Q: What does DFT (LDA) give for BaO in P6_3/mmc?
A: The enthalpy of formation is -2.9 eV atom⁻¹.
Experimentally, BaO (Fm-3m) has a formation enthalpy of -548 kJ/mol (298.15 K).

Task: estimate the PET-OMat-S+D3(BJ) (machine-learned potential) result for Li3SbSeS3 in Cm.
Answer: enthalpy of formation -0.9 eV atom⁻¹